DFT-r2SCAN run on Ca2Ni3 [Cmce, orthorhombic], (110)-oriented surface, top layer Ni, then CaNi and, on the other side, top layer CaNi, then CaNi finished: average surface energy of the two slab faces = 1.22 J m⁻², mean tensile surface stress τ (in-plane average) = 1.4 N/m
DFT-r2SCAN run on VPt3 [Pm-3m], (110) surface, ending in VPt over 2 Pt and, on the other side, ending in 2 Pt over VPt finished: average surface energy of the two slab faces = 2.31 J m⁻², mean tensile surface stress τ (in-plane average) = 2.1 N/m
DFT-r2SCAN run on Mn2CoAl2B2 [Cmmm, orthorhombic], (001)-oriented surface, top layer Al2B2, then Mn2Co and, on the other side, top layer Mn2Co, then Al2B2 finished: average surface energy of the two slab faces = 2.63 J m⁻², mean tensile surface stress τ (in-plane average) = 1.8 N/m
DFT-r2SCAN run on Ni5Ge [C2/m], (100) surface, ending in NiGe over 2 Ni and, on the other side, ending in 2 Ni over 2 Ni finished: average surface energy of the two slab faces = 2.11 J m⁻², mean tensile surface stress τ (in-plane average) = 2.2 N/m
DFT-r2SCAN run on MgCu4In [F-43m, cubic], (111)-oriented surface, top layer In, then Cu and, on the other side, top layer 3 Cu, then Mg finished: average surface energy of the two slab faces = 1.37 J m⁻², mean tensile surface stress τ (in-plane average) = 0.3 N/m
DFT-r2SCAN run on ScAuSi [P-6m2, hexagonal], (10-11)-oriented surface, top layer a half-occupied layer of Au, then Si and, on the other side, top layer a half-occupied layer of Au, then Sc finished: average surface energy of the two slab faces = 1.57 J m⁻², mean tensile surface stress τ (in-plane average) = 0.5 N/m
DFT-r2SCAN run on HfZr3Ga2 [Fmm2, orthorhombic], (010)-oriented surface, top layer HfZr, then Zr and, on the other side, top layer Zr, then 2 Ga finished: average surface energy of the two slab faces = 2.05 J m⁻², mean tensile surface stress τ (in-plane average) = 1.6 N/m
DFT-r2SCAN run on Cu2Cr3GeS8 [R-3m, rhombohedral], (01-12)-oriented surface, top layer a half-occupied layer of Cu, then Cr2S4 and, on the other side, top layer a half-occupied layer of Cu, then CrGeS4 finished: average surface energy of the two slab faces = 0.69 J m⁻², mean tensile surface stress τ (in-plane average) = 0.5 N/m
DFT-r2SCAN run on ZnAl2Se3S [P1, triclinic], (001)-oriented surface, top layer a half-occupied layer of Al, then Se and, on the other side, top layer a half-occupied layer of Al, then 2 Se finished: average surface energy of the two slab faces = 0.80 J m⁻², occupied surface-state level above the bulk VBM = 1.45 eV, depth of empty surface states below the conduction band minimum = 0.45 eV, mean tensile surface stress τ (in-plane average) = -0.1 N/m
DFT-r2SCAN run on PdBe5 [F-43m], (111) surface, ending in Be over Be and Pd and, on the other side, ending in 3 Be over Pd finished: average surface energy of the two slab faces = 2.26 J m⁻², mean tensile surface stress τ (in-plane average) = 1.1 N/m
r2SCAN+rVV10 run on W3MoTe2Se4S2 [P3m1, trigonal], (0001)-oriented surface, top layer S, then W, S, Se and Mo and, on the other side, top layer Se, then W, Se and Te finished: average surface energy of the two slab faces = 0.19 J m⁻², cleavage energy per unit area = 23.8 meV/Å^2, mean tensile surface stress τ (in-plane average) = 0.0 N/m
DFT-r2SCAN run on Ti6Pt7Al16 [Fm-3m, cubic], (111)-oriented surface, top layer 3 Ti, then 3 Al and, on the other side, top layer 3 Al, then Al finished: average surface energy of the two slab faces = 1.55 J m⁻², mean tensile surface stress τ (in-plane average) = 2.3 N/m
DFT-r2SCAN run on Yb2MgSi2 [P4/mbm, tetragonal], (100)-oriented surface, top layer Mg, then Si and, on the other side, top layer Si, then Yb finished: average surface energy of the two slab faces = 1.40 J m⁻², mean tensile surface stress τ (in-plane average) = 0.6 N/m
DFT-r2SCAN run on Ba2TmCu3O6 [P4/mmm, tetragonal], (102)-oriented surface, top layer O, then Cu (out of CuO), O and Ba and, on the other side, top layer O (out of CuO), then Tm finished: average surface energy of the two slab faces = 1.08 J m⁻², mean tensile surface stress τ (in-plane average) = 0.5 N/m
DFT-r2SCAN run on Cu3AsSe3S [Cm, monoclinic], (110)-oriented surface, top layer a half-occupied layer of Cu, then Se and Cu finished: average surface energy of the two slab faces = 0.38 J m⁻², mean tensile surface stress τ (in-plane average) = -0.1 N/m
DFT-r2SCAN run on Nb5Mn3 [P4/mmm, tetragonal], (100)-oriented surface, top layer Nb3Mn, then Nb2Mn2 and, on the other side, top layer Nb2Mn2, then Nb3Mn finished: average surface energy of the two slab faces = 2.98 J m⁻², mean tensile surface stress τ (in-plane average) = 3.0 N/m